First-principles data

With r²SCAN+rVV10, we obtain for α-quartz SiO2(10-10) with 7.6 vicinal silanols per nm², after replacing 2.3 OH per nm² by F (in-plane supercell area: 1.31 nm2) (remark: from a provisional projection) a mean ICOHP per F-Si bond, added F with 1 Si neighbors of -9.04 eV and an ICOBI bond index of the F–Si bonds, averaged over added F with Si coordination number 1 of 0.67.